First-principles data

At the DFT (PBEsol) level, AgAl2AsSe2 (space group No. 119) shows a frequency of the lowest Γ-point optical mode (negative values denote imaginary frequencies) of 38.55 cm-1.
According to DFT (PBEsol), Al2SSeTe (space group No. 8) (remark: doubtful) has an electron effective mass m* of 0.27 m0.
According to PET-OMAD-S (machine-learned potential), Au2CuIn (space group P4/mmm) (remark: without LO-TO splitting) has a maximum zone-center phonon frequency (no LO-TO splitting) of 159 cm-1.
According to HSE06 hybrid DFT, Cu6AlGaPtO8 (space group F-43m) (remark: doubtful: it includes the strain energy of another functional's geometry) has an E_form of -0.89 eV per atom.